Computed values

With PET-OMat-S (machine-learned potential), we obtain for the (11-20) surface of RuIrSi4 (R-3m) (6.0 Å film) a surface formation energy of 1.26 J/m².
Calculations on Ga2PAs (11-20) (P3m1) (7.8 Å film) with r2SCAN+SOC (remark: doubtful: it includes the strain energy of another functional's geometry) yield a surface formation energy of 0.69 J/m².
Calculations on L12 Ni3Mn (111) (Pm-3m) (6.1 Å film) with GGA-PBEsol yield a surface formation energy of 2.45 J/m².
Calculations on the (11-20) surface of SnSi4C3Ge2 (R3m) (5.3 Å film) with r²SCAN (remark: doubtful: it includes the strain energy of another functional's geometry) yield a surface formation energy of 0.98 J/m².